Simulation summary

formula & space group & theory & result \\
\hline
Br3 Tl1 V1 & P63/mmc, no. 194 & r²SCAN+U+rVV10 & maximum local magnetic moment 2.52 Bohr magnetons; μ_0M_s 0.00 T; energy change from FM to the most stable non-FM ordering -99 meV per magnetic atom \\
Au1 Bi1 K2 Rb2 & P-6m2, no. 187 & r²SCAN+rVV10 & B0 14 GPa \\
B11 C1 Cs1 Rb1 & P4mm, no. 99 & r2SCAN & formation energy from the elements 0.01 eV/atom \\
Ag3 Au5 Se4 & P-1, no. 2 & HSE06 & calculated Eg (direct) 1.78 eV \\